Q: What does r²SCAN give for Pd4SbP (Cmc21)?
A: The nearest neighbours (Pd–P) is 2.31 Å and the nearest neighbours (Pd–Sb) is 2.70 Å.

Task: estimate the r2SCAN shifted to the HSE06 gap result for BeCeN4Sc2 (Cmcm, #63).
Answer: refractive index at long wavelengths 3.11, electronic permittivity 9.68, refractive index at 589 nm 4.06, birefringence at long wavelengths 0.113, birefringence at 589 nm 0.104 and onset of direct absorption at 1 per μm 1.80 eV

Q: What does r²SCAN give for SrNiP (P213)?
A: The field gradient Vzz (Sr) is -1.54 ×10²¹ V/m², the field gradient's asymmetry (Sr) is 0.00, the quadrupole coupling size (Sr) is 11.4 MHz, the highest NQR line (Sr) is 1.90 MHz, the field gradient Vzz (Ni) is 1.83 ×10²¹ V/m² and the field gradient's asymmetry (Ni) is 0.00.

Task: estimate the r²SCAN result for GeLaMg (P4/nmm, #129).
Answer: states at the Fermi level per eV per atom of its element (La 5d) 0.61, states at the Fermi level per eV per atom of its element (La 4f) 0.050, states at the Fermi level per eV per atom of its element (Ge 4s) 0.021 and states at the Fermi level per eV per atom of its element (Ge 4p) 0.043

Q: What does r²SCAN give for IrRh2Y5 (Pbam, #55)?
A: The states at the Fermi level is 0.49 per eV per atom.

Task: estimate the r²SCAN result for GaRhRuY2 (Imm2, #44).
Answer: elastic constant (C11) 178 GPa, elastic constant (C12) 90.5 GPa, elastic constant (C13) 110 GPa, elastic constant (C22) 174 GPa, elastic constant (C23) 56.0 GPa and elastic constant (C33) 196 GPa

Q: What does r²SCAN give for CGeLa3 (Pmc21, #26)?
A: The volume is 27.0 Å³ per atom.

Q: What does r2SCAN+rVV10 give for La3RhTe2 (I4/mmm, #139)?
A: The reflectance (450 nm) is 32 %, the reflectance (550 nm) is 28 %, the reflectance (633 nm) is 27 % and the reflectance (650 nm) is 27 %.

Q: What does r²SCAN give for Mg2Ni (I4/mcm, #140)?
A: The unscreened plasma energy of free electrons is 4.41 eV, the least unscreened plasma energy over polarisations is 3.53 eV, the lowest plasmon is 11.29 eV, the plasmonic quality −ε1/ε2 at 633 nm is 0.24, the sunlight absorbed by an opaque piece is 32 % and the daylight through a 10 nm film is 25 %.

Task: estimate the r²SCAN result for Al9Ca2Ni3 (Cmcm, #63).
Answer: interband ε2 (0.5 eV) 26, interband ε2 (0.75 eV) 18, interband ε2 (1 eV) 18, interband ε2 (1.25 eV) 23, interband ε2 (1.5 eV) 29 and interband ε2 (2 eV) 35

Task: estimate the r²SCAN result for BaZn5 (Cmcm, #63).
Answer: elastic constant (C44) 45.7 GPa, elastic constant (C55) 32.1 GPa and elastic constant (C66) 32.5 GPa

Q: What does r2SCAN+rVV10 give for La3SnTe2 (Immm)?
A: The mean Bader charge (La) is 1.53 e, the mean Bader charge (Sn) is -1.80 e and the mean Bader charge (Te) is -1.39 e.